First-principles data

* hexagonal GeO₂, (V_O–Y_Ge) defect complex, charge 0, spin 1/2, about C1 symmetry, nucleus: Y with 6 O at 2.07 to 3.01 Å, part of the defect, 3.47 Å from the atom with the most spin: DD-PBE0 on HSE06 geometries (remark: this charge is never the stable one; the isotropic part lacks core polarization) ⁸⁹Y isotropic hyperfine coupling constant -3.22 MHz, anisotropic ⁸⁹Y hyperfine parameter b (A∥ = a + 2b) -0.36 MHz
* cubic Y2O3 in Ia-3, Ge on Y's site next to a vacancy of Y, charge -1, spin 1/2, on the Y site with 6 O at a mean 2.28 Å and the Y site with 6 O at a mean 2.28 Å, about C1 symmetry, nucleus: Y with 6 O at 2.24 to 2.33 Å, 5.05 Å from the atom with the most spin: r2SCAN on HSE06 geometries (remark: this charge is never the stable one; the isotropic part lacks core polarization) ⁸⁹Y isotropic hyperfine coupling constant -0.80 MHz, anisotropic ⁸⁹Y hyperfine parameter b (A∥ = a + 2b) -0.42 MHz
* monoclinic HfO₂, (Y_Hf–Ta_Hf) defect complex, charge -1, spin 1/2, about C1 symmetry, nucleus: Y with 7 O at 2.17 to 2.36 Å, part of the defect, 3.31 Å from the atom with the most spin: r2SCAN on HSE06 geometries (remark: hardly checked against measurements for such a metal; the isotropic part lacks core polarization) ⁸⁹Y isotropic hyperfine coupling constant -0.81 MHz, anisotropic ⁸⁹Y hyperfine parameter b (A∥ = a + 2b) -0.14 MHz
* HfZrO₄ (hafnium zirconium oxide) in Pc, monoclinic, (Y_Zr–Y_Zr) defect complex, polar orthorhombic phase, Hf and Zr in alternate (001) planes, charge -1, spin 1/2, about C1 symmetry, nucleus: Y with 8 O at 2.15 to 3.05 Å, part of the defect, 2.4 Å from the atom with the most spin: PBEsol on HSE06 geometries (remark: this charge is never the stable one; the isotropic part lacks core polarization) ⁸⁹Y isotropic hyperfine coupling constant 0.84 MHz, anisotropic ⁸⁹Y hyperfine parameter b (A∥ = a + 2b) -0.60 MHz
* sapphire (Al₂O₃), (V_O–Y_Al) defect complex, charge +1, spin 1/2, about C1 symmetry, nucleus: Y with 9 O at 2.07 to 3.04 Å, part of the defect, 3.06 Å from the atom with the most spin: DD-PBE0 on HSE06 geometries (remark: the isotropic part lacks core polarization) ⁸⁹Y isotropic hyperfine coupling constant -142 MHz, anisotropic ⁸⁹Y hyperfine parameter b (A∥ = a + 2b) -12.5 MHz
* HfSiO₄ in I4₁/amd, tetragonal, (Y_Hf–P_Si) defect complex, charge +1, spin 1/2, about Cs symmetry, nucleus: Y with 8 O at 2.19 to 2.48 Å, part of the defect, 2.48 Å from the atom with the most spin: PBEsol on HSE06 geometries (remark: the isotropic part lacks core polarization) ⁸⁹Y isotropic hyperfine coupling constant 1.67 MHz, anisotropic ⁸⁹Y hyperfine parameter b (A∥ = a + 2b) 0.03 MHz
* zircon-type ZrSiO₄, Y_Zr defect, charge +1, spin 1, about C1 symmetry, nucleus: Y with 8 O at 2.20 to 2.61 Å, part of the defect, 2.61 Å from the atom with the most spin: HSE06 (remark: the isotropic part lacks core polarization) ⁸⁹Y isotropic hyperfine coupling constant 1.35 MHz, anisotropic ⁸⁹Y hyperfine parameter b (A∥ = a + 2b) 0.49 MHz